DFT-HSE06 predicts that B on Si's site next to N on O's site in HfSiO4 (space group I41/amd) (charge +3, spin 1/2, about C1 symmetry, nucleus: O with 1 N at 1.17 Å and 2 Hf at 2.43 to 2.59 Å, 1.17 Å from the atom with the most spin) has a p-orbital spin population in the atom's PAW sphere of 0.154 electrons. DFT-HSE06 gives the (Ge<sub>Al</sub> + V<sub>N</sub>) complex in wurtzite AlN (charge -3, spin 1/2, about Cs symmetry, nucleus: N with 4 Al at 1.88 to 1.92 Å, 3.76 Å from the atom with the most spin, mean of 2 alike) a p-orbital spin population in the atom's PAW sphere of 0.021 electrons. DFT-HSE06 predicts that C on O's site next to Y on Al's site in alpha-Al2O3 (space group R-3c) (charge -1, spin 1/2, about C1 symmetry, nucleus: O with 3 Al at 1.81 to 1.95 Å and 1 Y at 2.12 Å, 4.2 Å from the atom with the most spin) has a p-orbital spin population in the atom's PAW sphere of 0.012 electrons. DFT-HSE06 predicts that the (N<sub>O</sub> + V<sub>O</sub>) complex in B1 MgO (charge +2, spin 1/2, about C2 symmetry, nucleus: O with 6 Mg at 2.06 to 2.18 Å, 2.89 Å from the atom with the most spin, mean of 2 alike) has a p-orbital spin population in the atom's PAW sphere of 0.021 electrons.